Q: What does DFT-PBEsol give for LiNa₅Cl₃Br₃ (P1, No. 1)?
A: The average electronic part of the relative permittivity is 2.321 and the long-wavelength index of refraction (isotropic average) is 1.523.

Task: estimate the SOGGA result for PdNi₅Hf₃Mg₃ (Cmm2, No. 35).
Answer: density of states within about 0.4 eV of the Fermi energy 0.609 states/eV per atom and MgHfPd₂–MgHfNi₂ mixing energy (P4/mmm endmembers as reference) 3.127 meV per atom

Task: estimate the vdW-DF-C09 result for Mg3HgSe4 (P-43m).
Answer: mh* (harmonic average over directions) 0.379 m0

Q: What does DFT-PBEsol give for Na₂SICl₃Br₂ (Fmm2, No. 42)?
A: The average electron effective mass is 0.36 m0.

Q: What does hybrid DFT (HSE06) give for Ga2B2AsSb3 (R3m)?
A: The calculated energy gap is 0.45 eV.

In the lab, ZnCu2GeSe4 (I-42m) shows a = 5.61, c = 11.047 Å (stannite, 300 K) and a density of 5.5 g/cm³ (tetragonal stannite, observed).
Q: What does DFT (r2SCAN) give for stannite-type ZnCu₂GeSe₄?
A: The lattice parameter a is 5.579 Å, the lattice parameter c is 11.19 Å, the mass per unit volume is 5.541 g/cc, the average nearest-neighbour interatomic distance is 2.405 Å and the mean bond length at the Se site for 4-fold coordination is 2.418 Å.

Q: What does rVV10 give for Ag₂TeF₆ (R-3, No. 148)?
A: The calculated direct gap Eg,dir is 2.732 eV.

Q: What does SG4 give for Hg₃MgTe₄ (P-43m, No. 215)?
A: The mean atomic volume is 34.2 Å³ per atom.